DFT results

With GGA-PBEsol, we obtain for HgGaAlSeTe3 (P1) a ΔH_f of -0.4 eV/atom. Calculations on HfPdNi2Ge2 (P4mm) with GGA-PBEsol yield a ΔH_f of -0.5 eV/atom. Calculations on Ti2VCN2 (I4/mmm, no. 139) with PET-OMAD-S (machine-learned potential) yield a ΔH_f of -1.5 eV/atom. Calculations on AgSbSe3 (Cmcm) with GGA-PBEsol yield a ΔH_f of -0.1 eV/atom. With HSE06, we obtain for Hf2GaC (P63/mmc) a ΔH_f of -0.9 eV/atom. With TM, we obtain for TaPt2Cu (I4/mmm, no. 139) a ΔH_f of -0.6 eV/atom. With MACE-MPA-0 (machine-learned potential), we obtain for NbNi2 (Fd-3m) a ΔH_f of -0.2 eV/atom. Calculations on Ba2AuCu2 (R-3m, no. 166) with GGA-PBEsol yield a ΔH_f of -0.2 eV/atom. With AM05, we obtain for Zr5TaIr2 (P-4m2, no. 115) (remark: doubtful: it includes the strain energy of another functional's geometry) a ΔH_f of -0.4 eV/atom. Calculations on HfPt2Te6 (R-3, no. 148) with HSE06+D3(BJ) (remark: doubtful: it relaxed to a cell whose proportions differ from the given one's by over 8%) yield a ΔH_f of -0.5 eV/atom. With r²SCAN, we obtain for LiZnPSe4 (I-4, no. 82) a ΔH_f of -0.6 eV/atom. With r²SCAN, we obtain for La2Co3Ni (R-3m, no. 166) (remark: doubtful: it relaxed to a cell whose proportions differ from the given one's by over 8%) a ΔH_f of 0.0 eV/atom.